- AlZn2Hf2 (Cmmm): DFT-r2SCAN states at the Fermi level per eV per atom of its element (Hf 5d) 0.84, states at the Fermi level per eV per atom of its element (Zn 3d) 0.019, states at the Fermi level per eV per atom of its element (Al 3p) 0.16
- Sn2MnTl3Te6 (C2/m): r2SCAN+rVV10 states at the Fermi level per eV per atom of its element (Tl 6s) 0.16, states at the Fermi level per eV per atom of its element (Tl 6p) 0.18, states at the Fermi level per eV per atom of its element (Mn 3d) 0.41, states at the Fermi level per eV per atom of its element (Sn 5s) 0.44, states at the Fermi level per eV per atom of its element (Sn 5p) 0.066, states at the Fermi level per eV per atom of its element (Te 5s) 0.013
- Ca3Cu4Ge4 (Immm): DFT-r2SCAN states at the Fermi level per eV per atom of its element (Ca 3d) 0.36, states at the Fermi level per eV per atom of its element (Cu 3d) 0.18, states at the Fermi level per eV per atom of its element (Ge 4s) 0.022, states at the Fermi level per eV per atom of its element (Ge 4p) 0.65
- ZnAg2Ca6 (Fmmm): DFT-r2SCAN states at the Fermi level per eV per atom of its element (Ca 3d) 0.75, states at the Fermi level per eV per atom of its element (Ag 4d) 0.039, states at the Fermi level per eV per atom of its element (Zn 3d) 0.005
- In2Pd9La (P4/mmm): DFT-r2SCAN states at the Fermi level per eV per atom of its element (La 5d) 0.33, states at the Fermi level per eV per atom of its element (La 4f) 0.026, states at the Fermi level per eV per atom of its element (Pd 4d) 0.53, states at the Fermi level per eV per atom of its element (In 5s) 0.16, states at the Fermi level per eV per atom of its element (In 5p) 0.12
- Al3Zn2 (C2/m): DFT-r2SCAN states at the Fermi level per eV per atom of its element (Zn 3d) 0.013, states at the Fermi level per eV per atom of its element (Al 3p) 0.30
- Mn3U2Si5 (P4/mnc): DFT-r2SCAN states at the Fermi level per eV per atom of its element (U 6d) 0.33, states at the Fermi level per eV per atom of its element (U 5f) 1.57, states at the Fermi level per eV per atom of its element (Mn 3d) 0.87, states at the Fermi level per eV per atom of its element (Si 3p) 0.14
- Pt2PdMg3Sc3 (P-62m): DFT-r2SCAN states at the Fermi level per eV per atom of its element (Sc 3d) 1.59, states at the Fermi level per eV per atom of its element (Pd 4d) 0.13, states at the Fermi level per eV per atom of its element (Pt 5d) 0.17
- RhRuTi2 (Fm-3m): DFT-r2SCAN states at the Fermi level per eV per atom of its element (Ti 3d) 0.91, states at the Fermi level per eV per atom of its element (Ru 4d) 0.39, states at the Fermi level per eV per atom of its element (Rh 4d) 0.88
- PdTi2C (R-3m): DFT-r2SCAN states at the Fermi level per eV per atom of its element (Ti 3d) 0.93, states at the Fermi level per eV per atom of its element (Pd 4d) 0.23, states at the Fermi level per eV per atom of its element (C 2p) 0.069
- Bi5La6Te (C2/m): r2SCAN+rVV10 states at the Fermi level per eV per atom of its element (La 5d) 0.36, states at the Fermi level per eV per atom of its element (La 4f) 0.050, states at the Fermi level per eV per atom of its element (Bi 6s) 0.001, states at the Fermi level per eV per atom of its element (Bi 6p) 0.061, states at the Fermi level per eV per atom of its element (Te 5s) 0.001, states at the Fermi level per eV per atom of its element (Te 5p) 0.034
- YCuAu (Cmcm): DFT-r2SCAN states at the Fermi level per eV per atom of its element (Y 4d) 0.72, states at the Fermi level per eV per atom of its element (Cu 3d) 0.069, states at the Fermi level per eV per atom of its element (Au 5d) 0.036
- Pt2SrSb2 (I4/mmm): DFT-r2SCAN states at the Fermi level per eV per atom of its element (Sr 4d) 0.31, states at the Fermi level per eV per atom of its element (Pt 5d) 0.27, states at the Fermi level per eV per atom of its element (Sb 5s) 0.046, states at the Fermi level per eV per atom of its element (Sb 5p) 0.32
- Ni3FeP2 (Ibam): DFT-r2SCAN states at the Fermi level per eV per atom of its element (Fe 3d) 0.32, states at the Fermi level per eV per atom of its element (Ni 3d) 0.29, states at the Fermi level per eV per atom of its element (P 3p) 0.098
- VRhGa (P63/mmc): DFT-r2SCAN states at the Fermi level per eV per atom of its element (V 3d) 1.17, states at the Fermi level per eV per atom of its element (Rh 4d) 0.40, states at the Fermi level per eV per atom of its element (Ga 4s) 0.012, states at the Fermi level per eV per atom of its element (Ga 4p) 0.10
- PtIr3 (R-3m): DFT-r2SCAN states at the Fermi level per eV per atom of its element (Ir 5d) 0.97, states at the Fermi level per eV per atom of its element (Pt 5d) 1.02
- BiMoS (C2/m): r2SCAN+rVV10 states at the Fermi level per eV per atom of its element (Bi 6s) 0.027, states at the Fermi level per eV per atom of its element (Bi 6p) 0.21, states at the Fermi level per eV per atom of its element (Mo 4d) 0.41, states at the Fermi level per eV per atom of its element (S 3p) 0.075
- W2Ta6Ti (C2/m): DFT-r2SCAN states at the Fermi level per eV per atom of its element (Ti 3d) 1.04, states at the Fermi level per eV per atom of its element (Ta 5d) 0.85, states at the Fermi level per eV per atom of its element (W 5d) 0.62
- BaNi2Ga2 (P21/c): DFT-r2SCAN states at the Fermi level per eV per atom of its element (Ba 5d) 0.48, states at the Fermi level per eV per atom of its element (Ni 3d) 0.42, states at the Fermi level per eV per atom of its element (Ga 4s) 0.046, states at the Fermi level per eV per atom of its element (Ga 4p) 0.45
- Pd2CaO4 (I4_1/a): DFT-r2SCAN states at the Fermi level per eV per atom of its element (Ca 3d) 0.051, states at the Fermi level per eV per atom of its element (Pd 4d) 0.86, states at the Fermi level per eV per atom of its element (O 2p) 0.42
- Sn3GaIr4Y2 (P-4m2): DFT-r2SCAN states at the Fermi level per eV per atom of its element (Y 4d) 0.86, states at the Fermi level per eV per atom of its element (Ir 5d) 0.53, states at the Fermi level per eV per atom of its element (Ga 4s) 0.040, states at the Fermi level per eV per atom of its element (Ga 4p) 0.61, states at the Fermi level per eV per atom of its element (Sn 5s) 0.038, states at the Fermi level per eV per atom of its element (Sn 5p) 0.40
- IrRhV2 (P4/mmm): DFT-r2SCAN states at the Fermi level per eV per atom of its element (V 3d) 1.13, states at the Fermi level per eV per atom of its element (Rh 4d) 0.36, states at the Fermi level per eV per atom of its element (Ir 5d) 0.33
- FeZrSi2 (Pnma): DFT-r2SCAN states at the Fermi level per eV per atom of its element (Zr 4d) 0.30, states at the Fermi level per eV per atom of its element (Fe 3d) 0.35, states at the Fermi level per eV per atom of its element (Si 3p) 0.048
- PuAl4 (Imma): DFT-r2SCAN states at the Fermi level per eV per atom of its element (Pu 6d) 0.36, states at the Fermi level per eV per atom of its element (Pu 5f) 2.07, states at the Fermi level per eV per atom of its element (Al 3p) 0.17